| formula | space group | case | method | remark | result |
|---|---|---|---|---|---|
| LuAgSSe | R-3m | - | PET-MAD-S 1.6 (machine-learned potential) | - | volume per atom 22.4 Å³ per atom |
| Mn2Fe3 | Fmmm | under 12 GPa | DFT-PBEsol | without LO-TO splitting | top zone-centre optical mode 346 cm⁻¹ |